{"formula": "lanthanum tantalate (LaTaO4)", "sg": "C2/c", "xc": "HSE06", "calculated VBM–CBM gap [eV]": 5.7}